Simulation summary

compound & symmetry & system & functional & remark & result \\
\hline
monoclinic Pb$_{4}$SSe$_{2}$Te & C2/m, No. 12 & - & r²SCAN & doubtful & CBM effective mass 0.16 mₑ \\
tetragonal Cd$_{4}$PbS$_{5}$ & I4/mmm, No. 139 & - & PET-MAD-S 1.6 (machine-learned potential) & - & compression modulus 70 GPa \\
Au4ZrS4 & I-42m & - & PBEsol & - & volume 21.8 Å³/atom \\
tetragonal AlMgPt$_{2}$ & P4/mmm, No. 123 & - & PBEsol & without LO-TO splitting & ω$_{max}$(Γ) 357 cm-1 \\
orthorhombic CSi$_{2}$Sn & Fmm2, No. 42 & - & LDA & - & volume 17.9 Å³/atom \\
orthorhombic Cd$_{4}$HgSe$_{4}$Te & Imm2, No. 44 & - & PBEsol & - & volume 29.4 Å³/atom \\
WMoO6 & R3m & - & PBEsol & - & formation energy per atom -2.08 eV/atom \\
trigonal AsGa$_{2}$InSb$_{2}$ & P3m1, No. 156 & (10$\bar{1}$0) in-plane biaxial strain of -1.5% & MS0 & - & volume 28.2 Å³/atom \\